DFT results

When La3AgIn2Se8 in I-42d is calculated with r²SCANh, the calculated band gap Eg is 2.8 eV.
We ran DFT (r2SCAN) on ScMgB4 in P6/mmm and found that its calculated band gap Eg is 0.0 eV.
When K3HTe in Pm-3m is calculated with hybrid DFT (HSE06), the calculated band gap Eg is 3.9 eV.
We ran hybrid DFT (HSE06) on ordered Sn0.25Ge0.75Se in R3m and found that its calculated band gap Eg is 0.5 eV.
When Tl2GaTi(AsO4)3 in Cc is calculated with DFT (r2SCAN), the calculated band gap Eg is 2.0 eV.
When hexagonal NH4F is calculated with hybrid DFT (HSE06), the calculated band gap Eg is 7.8 eV.
We ran hybrid DFT (HSE06) on BiCuSn3Se5 in P3m1 and found that its calculated band gap Eg is 0.2 eV.
When Tl2InSbSe4 in R-3m is calculated with hybrid DFT (HSE06), the calculated band gap Eg is 0.4 eV.
When Ni6SiO8 in Fm-3m is calculated with r²SCAN+U, the calculated band gap Eg is 3.5 eV.
When BiMgGaS4 in P4/nnc is calculated with hybrid DFT (HSE06), the calculated band gap Eg is 2.3 eV.
We ran DFT (r2SCAN) on AgCuO3 in Cc and found that its calculated band gap Eg is 0.5 eV.
We ran DFT (r2SCAN) on TiZn4 in R-3m and found that its calculated band gap Eg is 0.0 eV.